Simulation summary

crystal, space group, system, method, atomic volume [Å³/atom]
Hf3NiCo2, "P-3m1, #164", -, DFT (PBEsol), 15.3
Hf2Sn2C3O, "R-3m, #166", P = 15 GPa, vdW-DF-cx, 12.4
Hf5Mn4Cu, P4/mmm, -, DFT (PBEsol), 15.5
RuCo2Ni2Si10, "R3m, #160", -, MS-B86bl, 13.2